Computed values

formula, symmetry, case, theory, incompressibility [GPa]
K2CoO3, Cmce, -, r2SCAN+U, 40
As1 Os1 Te1, No. 14, no spin, r2SCAN meta-GGA, 146
As1 Li1 Mn1, No. 129, -, r2SCAN meta-GGA, 48
La2 O2 Te1, No. 139, -, r2SCAN+rVV10, 75
ReOs, Pmma, -, DFT (PBE), 386
Cu2 Na1 O4 Y1, No. 11, -, r2SCAN+rVV10, 98
Ca2Ir3Pt3B4, P6/mmm, -, r2SCAN meta-GGA, 221
F6 Na1 Tl1 Zn2, No. 123, -, r2SCAN+rVV10, 89